DFT results

HSE06 gives the (100) surface of Ba2CdBi2 (space group Cmc21) (7.5 Å slab) an electron affinity of 3.14 eV.

HSE06 predicts that a sheet of CoCl3 (space group P-31m) (3 layers) has an electron affinity of 4.86 eV.

r²SCAN+rVV10 gives a sheet of Sb2S3 (space group P21/m) (1 layer) an electron affinity of 3.94 eV.

HSE06 predicts that the (110) surface of Fr3IrF6 (space group Fm-3m) (6.8 Å film) (remark: doubtful: the cells may differ in a second way, such as a distortion that only some of them made, so their differences needn't come from the stated change) has an electron affinity of 1.42 eV.

TM gives the (110) surface of thortveitite-type Sc2Ge2O7 (space group C2/m) (15.4 Å slab) an electron affinity of 3.18 eV.

HSE06 gives the (010) surface of In3P2As (space group Cc) (18.9 Å film) an electron affinity of 4.02 eV.

HSEsol predicts that the (100) surface of MgSbSe2I (space group C2/m) (13.2 Å slab) has an electron affinity of 4.49 eV.

EV93 gives the (010) surface of SnO (space group P212121) (8.2 Å slab) an electron affinity of 3.02 eV. Experimentally, SnO (P4/nmm) has an electron affinity of 3.8 eV (printed film about 4 nm thick, UPS).